Formula, Symmetry, System, Theory, Remark, Maximum zone-center phonon frequency (no LO-TO splitting) [1/cm]
Zr4CN, Cmmm, ε_biax = -2% in the (010) plane, PET-OMAD-S (machine-learned potential), without LO-TO splitting, 646